First-principles data

With harmonic transition-state theory on r2SCAN+rVV10//rev-vdW-DF2, we obtain for the reaction CH3C(C)NC* → CH3CC* + CN* on Ni(111) (remark: the same calculation in rev-vdW-DF2 missed its lab check on barriers) a log10 of the forward rate constant in s⁻¹ at 200 °C of 4.2, a log10 of the forward rate constant in s⁻¹ at 300 °C of 5.8, a log10 of the forward rate constant in s⁻¹ at 400 °C of 6.9 and a lg(k_rev/s⁻¹) at 300 °C, site-normalised, unit coverages of 2.1.
With optB88-vdW//r2SCAN+rVV10, we obtain for the reaction C4H7O2* + H2 → nPrCOOH + H* at a full inhibitor layer of butanoic acid (bound by nPrCOOH + NH2* → C4H7O2* + NH3; 4.3 per nm²) on a-Si3N4 with 4.3 NH2/nm² and 4.3 NH/nm² (1.16 nm² periodic slab model) (remark: r2SCAN+rVV10 missed its lab check on layers' densities and losses; its edge-sharing tetrahedra may be unusually reactive; one patch of a glass that a learned potential made; the slab has a lower form) a ΔE‡ (from the adsorbed state) of 1.95 eV, an apparent barrier (transition state vs. separated reactants) of 1.83 eV, a ΔEr for forming the adsorbed products from the non-interacting reactants of 0.39 eV, an energy of the separated products relative to the separated reactants of 1.37 eV and a desorption energy of the gaseous by-product of 0.99 eV.
Calculations on an O atom (neighbours Ga at 1.82 Å (which has 4 O), Zn at 2.04 Å (4 O), In at 2.15 Å (5 O); 4.0 Å from the defect) at an O vacancy (charge 0; the missing O was bonded to 2 In and 1 Zn; nearest metals Zn at 1.6 Å, In at 1.9 Å, In at 1.9 Å, Ga at 3.3 Å and Zn at 3.6 Å) in a-InGaZnO4 model prepared by cooling at 3 K/ps with LAK on r2SCAN geometries (remark: such values missed their lab check; a learned potential made the glass) yield a ¹⁷O quadrupole coupling constant (C_Q) of 3.54 MHz and an asymmetry parameter η of the electric field gradient tensor of 0.59.
Calculations on on Ru(10-15), the step SiH2OC(CH3)(CHC(CH3)(O))(a) → acac(a) + SiH2(a) (acac: acetylacetonate) with harmonic transition-state theory on rev-vdW-DF2 (remark: this method missed its lab check on barriers; only an estimate, as no saddle converged) yield a log10 of the forward rate constant in s⁻¹ at 200 °C of 9.7, a log10 of the forward rate constant in s⁻¹ at 300 °C of 10.4, a log10 of the forward rate constant in s⁻¹ at 400 °C of 10.8 and a lg(k_rev/s⁻¹) at 300 °C, site-normalised, unit coverages of 8.7.
Calculations on the aqueous cleavage of the Si-O bond of Si(OSiH3)3-OH (a cluster model of SiO2) by OH⁻ (extra explicit waters: 3, etchant: 1 M, mechanism: associative) with PBE0-D3(BJ)/SMD//B3LYP-D4 (remark: this method missed its lab check) yield a largest free energy barrier at 25 °C measured from the reactants or any preceding minimum of 75.0 kJ mol⁻¹ and a decadic logarithm of the Eyring–Polanyi rate per bond in s⁻¹ at 25 °C with etchant at 1 mol dm⁻³ of -0.3.
Calculations on GeH4 adsorbed on chlorine-passivated Si0.5Ge0.5(100)-(2×1) surface with a single Cl on every dimer atom (supercell area 1.22 nm², p_gas = 10 Pa) with transition-state theory on HSE06-D3(BJ)//r2SCAN+rVV10 (remark: not checked against measurements; one random arrangement of the alloy) yield a log10(equilibrium coverage) of the molecularly adsorbed species at 250 °C, as a fraction of sites and with reactions neglected of -8.1.
Calculations on an inhibitor layer of butylphosphonic acid (bound by BuPO3H2 → PC4H10O3* + ½ H2) on clean W(110) surface (1.48 nm² periodic slab model) with rev-vdW-DF2//r2SCAN+rVV10 (remark: r2SCAN+rVV10 missed its lab check on layers' densities and losses) yield a reaction energy per added molecule from 4 to 4.7 per nm² of -2.33 eV.
With r2SCAN+rVV10 on rev-vdW-DF2 geometries, we obtain for an ordered monolayer of the phosphonic acid C8H19O3P (R-PO(OH)2 → RPO3* + H2, R = octyl) on bare Mo(110) surface (Γ = 4.77 molecules nm⁻², 1/cell) (remark: this kind of calculation missed its lab check; such changes were mostly too negative) a work function difference (coated minus uncoated) of -1.28 eV.
Calculations on a C atom (bonded to H, 2 C and Co; one of 5 alike) of intact adsorbed CoCp(CO)2 on bare TiSi2 (001) substrate (C54 phase) (adsorbate coverage of 0.64 per nm²) with r2SCAN ΔSCF on r2SCAN+rVV10 geometries (remark: not checked against measurements; the thin slab distorts; the surface is metastable, as it has a lower form; at best metastable, as a reacted form is lower; a bond of the surface opens) yield a core-level C 1s binding-energy shift (relative to C bonded to H, 2 C and Co in gaseous CoCp(CO)2, after adding the adsorbate-free surface's work function) of -2.36 eV, an initial-state part of the C 1s shift (relative to C bonded to H, 2 C and Co in gaseous CoCp(CO)2, after adding the adsorbate-free surface's work function) of -0.17 eV and a final-state (screening) part of the C 1s shift (relative to C bonded to H, 2 C and Co in gaseous CoCp(CO)2, after adding the adsorbate-free surface's work function) of -2.19 eV.
Calculations on PF3* on Pt(111) (periodic surface cell of 1.29 square nanometres) with RPBE//rev-vdW-DF2 (remark: a forced packing, past saturation) yield an integral adsorption energy per adsorbate at 6.2 nm⁻² (negative if bound) of -0.10 eV and an integral adsorption energy per adsorbate at 7.0 nm⁻² (negative if bound) of 0.31 eV.
With CCSD(T)//ωB97X-D3(BJ), we obtain for the loss of Cl⁻ from MoCl2(CO)2 on gas-phase electron attachment to leave neutral MoCl(CO)2 (remark: not checked against measurements; a ground state's spin is unsure) a thermochemical threshold at 0 K of 0.44 eV.
Calculations on Ta(CH3)2* → Ta(CH3)* + CH3* on the N-terminated ε-TaN(10-11) surface with RPBE//rev-vdW-DF2 (remark: this method puts whole depositions too far uphill) yield a reaction energy relative to isolated adsorbed species, without coadsorbate interactions of 0.04 eV.
Calculations on inward diffusion of B at the Al/Ni-terminated NiAl(110) surface (1.4 B atoms/nm², from its most stable site on the surface to that up to 2.15 Å deep) with rev-vdW-DF2 (remark: not checked against measurements) yield an overall electronic energy barrier (w/o ZPVE) of 0.79 eV, a zero-point vibrational energy (ZPVE) correction to the barrier height of -0.02 eV and a preexponential factor A at 300 °C of 7.1e+12 s⁻¹.
Calculations on V_O defect in the interface region of a-SiO2 on a-InGaZnO4, interface model 2 (1.8 Å into the amorphous SiO2 from interface 1, total charge 0, reaction: among the atoms of Si-Si + H2S, a step that breaks In-O, In-O, In-O, Zn-O, O-H, Si-S and S-H and forms Ga-O, In-O, In-O, In-O, In-O, In-S, Zn-S, Zn-O, O-H, Si-S and Si-H) with r2SCAN meta-GGA (remark: one path at one site in one model; a more direct path may be much lower; may include a change elsewhere in the stack; the start is hardly a minimum; only H's modes are counted, with one too many at the saddle; not checked against measurements) yield a zero-point energy of the transition state minus that of the reactant state, with hydrogen of -0.003 eV, a zero-point correction to the forward migration or reaction barrier for ²H of -0.002 eV, a ΔZPE of the reverse barrier with hydrogen of -0.067 eV, a zero-point energy correction to the reverse barrier for deuterium of -0.047 eV, a ZPE correction to the reaction energy (H) of 0.064 eV and a difference in zero-point energy between products and reactants, with deuterium of 0.045 eV.
With DFT-LDA, we obtain for anatase TiO2 with 1 Ga for Ti and 1 V for Ti in 8 formula units (lowest arrangement found, stress-free, space group P-42m, the ideal anatase cell's axes a ≤ b, single domain at 0 K and fixed strain) (remark: the same calculation in r2SCAN+rVV10 missed its lab check) a mean static dielectric constant ε0 of 43.3, an εs along a of 50.4, a static permittivity εb of 50.4 and a c-axis static dielectric constant of 29.2.
Calculations on one N2 molecule in porous organosilicate glass (SiCOH) with two methyl groups to three Si (modelled as Si27C18O45H54) (at one cell's bottleneck, centred 2.82 Å from the nearest atom of the undisturbed glass, closest contact N to H 2.87 Å) with rev-vdW-DF2 on r2SCAN+rVV10 geometries (remark: not checked against measurements; the glass is a bond-switching model; a lower path may be missing; the top is approximate, as no saddle converged) yield an activation energy of permeability (peak of the lowest-barrier path across the glass, gas-phase reference) of -0.11 eV and a percolation barrier for diffusion through the glass, measured from the deepest site of 0.09 eV.